Computed values

We ran r2SCAN+U on BaNiTeO6 [P312] and found that its volume is 14.3 Å³ per atom.